According to rVV10, a nanosheet of Nb$_3$TeCl$_7$ in P$\bar{3}$m1 (2 layers thick) has an electron affinity χ of 4.66 eV. At the AM05 level, the (001) surface of TiGeO4 in P21/c (4.9 Å film) shows an electron affinity χ of 4.45 eV.